DFT results

Crystal  Symmetry  Functional  Result
In2SbTe  P4/mmm  TM  mean density of states in a window of roughly ±0.2 eV centred on EF 0.316 states/eV per atom; Fermi velocity averaged over the Fermi surface 10.04 10⁵ m/s; ħω_p (directional average) 5.925 eV; ab-plane unscreened plasma frequency 5.938 eV; bare c-axis plasma frequency ωp,c 5.899 eV; ρ × λ (directional average) 16.02 10⁻¹⁶ Ω m²
CN₃Zr₄  #65  r2SCAN+SOC  mean density of states in a window of roughly ±0.2 eV centred on EF 0.290 states/eV per atom
L12 Ni₃Pd  #221  PBEsol  mean density of states in a window of roughly ±0.2 eV centred on EF 1.647 states/eV per atom; Fermi velocity averaged over the Fermi surface 2.582 10⁵ m/s; DOS spin polarization near EF -77.40 %; polycrystalline shear modulus in the Voigt-Reuss-Hill approximation 95.81 GPa; Hill-averaged Young's modulus 250.6 GPa; elastic stiffness coefficient c11 299.1 GPa
Ir₂PdZn₄ intermetallic  #139  BEEF-vdW  mean density of states in a window of roughly ±0.2 eV centred on EF 0.225 states/eV per atom